At the r2SCAN+rVV10 + harmonic transition-state theory on rescaled r2SCAN geometries and vibrations level, migration of the Cl interstitial in metallic silver (Fm-3m, #225) (remark: not checked against measurements; most of the impurity would be trapped at vacancies, so a measured diffusivity would be lower) shows a base-10 logarithm of the diffusivity D (m²/s) at 100 °C of -10.5, a base-10 logarithm of the diffusivity D (m²/s) at 400 °C of -8.7, a base-10 logarithm of the diffusivity D (m²/s) at 800 °C of -7.8, an effective activation energy of diffusivity, −kB d(ln D)/d(1/T), at 400 °C of 0.30 eV and a base-10 logarithm of the Arrhenius prefactor for diffusion in m²/s at 400 °C of -6.4. At the PBEsol + harmonic transition-state theory on rescaled r2SCAN geometries and vibrations level, migration of the Cl interstitial in dipalladium silicide (P-62m, #189) (Cl displacing Pd from its site, fastest direction, diffusion almost isotropic) (remark: not checked against measurements; the whole cell distorts at a saddle, so it may depend much on the cell's size; the small cell strains the saddle, raising its energy; the barrier within one plane is at rougher settings; one hop wasn't confirmed by a DFT saddle, so a barrier may be higher; a lower path may have been missed) shows a base-10 logarithm of the diffusivity D (m²/s) at 100 °C of -36.3, a base-10 logarithm of the diffusivity D (m²/s) at 400 °C of -22.8, a base-10 logarithm of the diffusivity D (m²/s) at 800 °C of -16.5, an effective activation energy of diffusivity, −kB d(ln D)/d(1/T), at 400 °C of 2.24 eV and a base-10 logarithm of the Arrhenius prefactor for diffusion in m²/s at 400 °C of -6.0. According to r2SCAN + harmonic transition-state theory, migration of the B interstitial in dinickel silicide (Pnma, #62) (direction of minimum diffusion coefficient: [100]) (remark: not checked against measurements; most of the impurity would be trapped at vacancies, so a measured diffusivity would be lower; reaching this path from the most stable site may cost more) has a base-10 logarithm of the diffusivity D (m²/s) at 100 °C of -19.6, a base-10 logarithm of the diffusivity D (m²/s) at 400 °C of -13.6, a base-10 logarithm of the diffusivity D (m²/s) at 800 °C of -10.8, an effective activation energy of diffusivity, −kB d(ln D)/d(1/T), at 400 °C of 1.00 eV and a base-10 logarithm of the Arrhenius prefactor for diffusion in m²/s at 400 °C of -6.1. According to PBEsol + harmonic transition-state theory on rescaled r2SCAN geometries and vibrations, migration of the F interstitial in zirconium disilicide (Cmcm, #63) (direction of minimum diffusion coefficient: [010]) (remark: not checked against measurements; most of the impurity would be trapped at vacancies, so a measured diffusivity would be lower) has a base-10 logarithm of the diffusivity D (m²/s) at 100 °C of -22.4, a base-10 logarithm of the diffusivity D (m²/s) at 400 °C of -14.9, a base-10 logarithm of the diffusivity D (m²/s) at 800 °C of -11.5, an effective activation energy of diffusivity, −kB d(ln D)/d(1/T), at 400 °C of 1.23 eV and a base-10 logarithm of the Arrhenius prefactor for diffusion in m²/s at 400 °C of -5.7. At the RPBE + harmonic transition-state theory on rescaled r2SCAN geometries and vibrations level, O migration by the interstitial mechanism in Nb4N3 (I4/mmm) (at rest O takes a site of N and pushes that atom out, in the fastest direction, within the (001) plane) (remark: not checked against measurements; the lowest interstitial has a host atom off its site, which may take a high barrier to reach; in the undisturbed crystal it would dissolve less, bind to vacancies more strongly and perhaps move faster; one saddle of the network is mostly a move of host atoms, with an assumed prefactor; a lower path may have been missed; reaching this path from the most stable site may cost more) shows a base-10 logarithm of the diffusivity D (m²/s) at 100 °C of -48.8, a base-10 logarithm of the diffusivity D (m²/s) at 400 °C of -29.9, a base-10 logarithm of the diffusivity D (m²/s) at 800 °C of -21.2, an effective activation energy of diffusivity, −kB d(ln D)/d(1/T), at 400 °C of 3.13 eV and a base-10 logarithm of the Arrhenius prefactor for diffusion in m²/s at 400 °C of -6.5. According to PBEsol + harmonic transition-state theory on rescaled r2SCAN geometries and vibrations, an added nitrogen atom in amorphous Ti37Al27C36 (mean across supercells, quantum tunneling not included) (remark: not checked against measurements; the glass itself settled at a site, which makes this unsure; a cell of the glass isn't fully settled; the settled glass's own saddles weren't calculated, which makes the barrier unsure; a most stable site has a host atom moved to another place, and a lower one may have been missed; for H in metallic glasses such barriers are mostly above the measured ones; a learned potential made the glass; may be off by several orders of magnitude) has a lg(D/(m²·s⁻¹)) at 25 °C of -38.0, a lg(D/(m²·s⁻¹)) at 100 °C of -31.7 and a lg(D/(m²·s⁻¹)) at 400 °C of -20.5. At the r2SCAN+rVV10 + harmonic transition-state theory on rescaled r2SCAN geometries and vibrations level, migration of the Ar interstitial in titanium (P63/mmc, #194) (easiest diffusion direction, lying in (001)) (remark: not checked against measurements; most of the impurity would be trapped at vacancies, so a measured diffusivity would be lower) shows a base-10 logarithm of the diffusivity D (m²/s) at 100 °C of -18.7, a base-10 logarithm of the diffusivity D (m²/s) at 400 °C of -12.9, a base-10 logarithm of the diffusivity D (m²/s) at 800 °C of -10.2, an effective activation energy of diffusivity, −kB d(ln D)/d(1/T), at 400 °C of 0.97 eV and a base-10 logarithm of the Arrhenius prefactor for diffusion in m²/s at 400 °C of -5.6. At the RPBE + harmonic transition-state theory on rescaled r2SCAN geometries and vibrations level, migration of the P interstitial in tantalum disilicide (P6222, #180) (P kicks out Si and occupies its site en route, parallel to [001], the direction of fastest transport) (remark: not checked against measurements; one saddle of the network is mostly a move of host atoms, with an assumed prefactor; most of the impurity would be trapped at vacancies, so a measured diffusivity would be lower) shows a base-10 logarithm of the diffusivity D (m²/s) at 100 °C of -14.9, a base-10 logarithm of the diffusivity D (m²/s) at 400 °C of -11.1, a base-10 logarithm of the diffusivity D (m²/s) at 800 °C of -9.4, an effective activation energy of diffusivity, −kB d(ln D)/d(1/T), at 400 °C of 0.63 eV and a base-10 logarithm of the Arrhenius prefactor for diffusion in m²/s at 400 °C of -6.4.